Computed values

monoclinic ZrO2 (space group #14), zirconium-site niobium paired with zirconium-site yttrium (NbZr–YZr), charge -1, spin 1/2, about C1 symmetry, nucleus: O with 1 Nb at 2.01 Å, 1 Zr at 2.02 Å and 1 Y at 2.19 Å, 2.01 Å from the atom with the most spin by r2SCAN on HSE06 geometries (remark: in a test radical the isotropic part was over 25% off the all-electron value) -> isotropic ¹⁷O hyperfine coupling a 1.14 MHz, axial ¹⁷O hyperfine coupling b (A∥ = a + 2b) -1.80 MHz
monoclinic HfO2, oxygen-site nitrogen paired with hafnium-site yttrium (NO–YHf), charge -1, spin 1/2, on the O site with 4 Hf at a mean 2.20 Å, about C1 symmetry, nucleus: O with 3 Hf at 2.04 to 2.15 Å, 2.79 Å from the atom with the most spin by HSE (remark: this charge is never the stable one) -> isotropic ¹⁷O hyperfine coupling a -8.67 MHz, axial ¹⁷O hyperfine coupling b (A∥ = a + 2b) -5.80 MHz, quadrupole coupling eQVzz/h of ¹⁷O -0.68 MHz, field-gradient asymmetry η 0.60, net spin on the atom (in its Voronoi cell) 0.033 electrons, net s spin on the atom (in its PAW sphere) 0.001 electrons
β-Ga2O3 (space group C2/m), C on O's site next to a vacancy of O, charge -1, spin 1/2, on the O site with 3 Ga at a mean 1.91 Å and the O site with 4 Ga at a mean 2.01 Å, about Cs symmetry, nucleus: O with 3 Ga at 1.83 to 1.93 Å, 1.86 Å from the atom with the most spin, mean of 2 alike by r2SCAN on HSE06 geometries (remark: this charge is never the stable one; in a test radical the isotropic part was over 25% off the all-electron value) -> isotropic ¹⁷O hyperfine coupling a -56.4 MHz, axial ¹⁷O hyperfine coupling b (A∥ = a + 2b) -11.1 MHz
anatase (TiO2), titanium-site nickel (NiTi), charge +2, spin 1, about C2 symmetry, nucleus: O with 3 Ti at 1.92 to 1.99 Å, 2.75 Å from the atom with the most spin, mean of 2 alike by HSE (remark: a lower, rearranged state exists) -> isotropic ¹⁷O hyperfine coupling a -3.54 MHz, axial ¹⁷O hyperfine coupling b (A∥ = a + 2b) -2.94 MHz, quadrupole coupling eQVzz/h of ¹⁷O -1.23 MHz, field-gradient asymmetry η 0.77, net spin on the atom (in its Voronoi cell) 0.032 electrons, net s spin on the atom (in its PAW sphere) 0.001 electrons